Computed values

We ran ωB97X-D3(BJ) on the activated complex through which ReF₆ and Al(CH₃)₂Cl exchange ligands in the gas phase to form ReClF₅ and Al(CH₃)₂F (doublet path, step 2 of 2) and found that its r_Al–F (bond formed during the reaction) is 1.72 Å and its MBO(Al–F) for the bond formed during the reaction is 0.82.
When the reactant complex of the gas-phase protolysis Al(OH)2F + H2O → Al(OH)3 + HF (singlet) is calculated with ωB97X-D3(BJ), the length of the Al–F bond that is cleaved in the reaction is 1.67 Å, the Mayer bond order of the reaction's scissile Al–F bond is 1.06, the length of the H–O bond that is cleaved in the reaction is 0.97 Å, the Mayer bond order of the reaction's scissile H–O bond is 0.94, the r_Al–O (bond formed during the reaction) is 1.96 Å and the MBO(Al–O) for the bond formed during the reaction is 0.54.